Computed values

VTaO₅ (space group Pmm2) was studied in GLLB-SC, where its electron band mass equals 2.59 m_e. Within PBE, TaVO4 (space group P21/c) is found to have a D(E) averaged from about 0.4 eV below to about 0.4 eV above E_F of 0.335 states/eV per atom, a degree of spin polarisation around E_F of 96.85 % and a largest atomic spin magnetic moment of 1.438 μ_B. Within PBE+D3(BJ), HfO₂ (space group P-3m1) is found to have a compression modulus of 69 GPa. Experimentally, HfO2 (PbCl2 type, Pnma) has a bulk modulus of 340 GPa. R8 Ge (space group R-3) (+3% biaxial strain in the (0001) plane) was studied in PBE, where its cell parameter a equals 10.32 Å, its lattice constant c equals 5.866 Å, its ρ_calc equals 5.348 g cm⁻³, its average distance from each atom to its closest neighbor equals 2.537 Å, its d_min(Ge–first shell) equals 2.521 Å and its largest Ge–ligand distance in the first coordination shell equals 2.588 Å. Experiment gives unstrained Ge (Fd-3m) a density of 5.323 g/cm³ (at STP).